Within SOGGA, Mg2Mn2S3Se (R3m) (remark: not the ground state) is found to have a volume of 22.5 Å³ per atom.
Within HSE, Sc2SbAsSe6 (Pm) is found to have a hole mass (harmonic mean over directions) of 0.408 m_e.
Within mBEEF, AgCuCdSiTe4 (I-4) is found to have a volume of 29.5 Å³ per atom.
Within r²SCAN, 2H-YCuO2 (P63/mmc) (+1% biaxial strain in the (0001) plane, other dimensions held) is found to have a lowest optical phonon at the zone centre (negative if imaginary) of 41.19 cm⁻¹, a mean electronic relative permittivity of 4.602, a long-wavelength refractive index (mean over directions) of 2.145 and a birefringence (extraordinary less ordinary index) of -0.153.
TiNb2Fe2Pd (I4mm) was studied in MACE-MPA-0 (machine-learned potential), where its shear modulus (Hill average) equals 41.60 GPa, its Young's modulus (Hill average) equals 115.3 GPa, its highest zone-centre vibration of the computed cell equals 281.9 cm⁻¹, its energy of mixing from Ti3Fe2Pd and Nb3Fe2Pd in the P4/mmm structure equals -4.621 meV/atom, its Poisson's ratio (Hill average) equals 0.385 and its longitudinal speed of sound in a polycrystal equals 5.139 km/s.
Within HSE, Pd6Au2Mg3Cd (I4mm) (on the lattice of Pd6Au2Zn3Cd) is found to have a density of states within about 0.4 eV of the Fermi level of 0.189 states/eV per atom.
Within WC+SOC, LaScS2 (R-3m) is found to have a density of states within about 0.2 eV of the Fermi level of 0.527 states/eV per atom and a mean Fermi velocity of 5.625 10⁵ m/s.
SrMn2Sb2 (P-3m1) (ε_biax = +1% in the (0001) plane) was studied in r²SCAN (remark: not the ground state; doubtful: it relaxed to a cell whose proportions differ from the given one's by over 8%), where its density of states within about 0.2 eV of the Fermi level equals 0.208 states/eV per atom, its spin polarisation near the Fermi level equals -57.89 %, its largest spin moment on one atom equals 4.597 μB, its energy relative to the unstrained cell equals 1.699 meV/atom and its mean in-plane stress, positive in tension equals 0.922 GPa.
Ba5P4 (Cmce) (ε_biax = -1.5% in the (001) plane) was studied in GGA-PBEsol (remark: doubtful), where its mean electronic relative permittivity equals 10.53 and its long-wavelength refractive index (mean over directions) equals 3.245.
Within GGA-PBEsol, Pb6Se5Te (C2/m) is found to have an elastic Debye temperature of 200.5 K.
D022 NbGa3 (ε_[001] = +0.8%, uniaxial) was studied in r²SCAN, where its mean transverse strain equals -0.117 %.
InAl2P2As (Imm2) was studied in GGA-PBEsol, where its transverse speed of sound in a polycrystal equals 3.218 km/s and its elastic Debye temperature equals 376.9 K.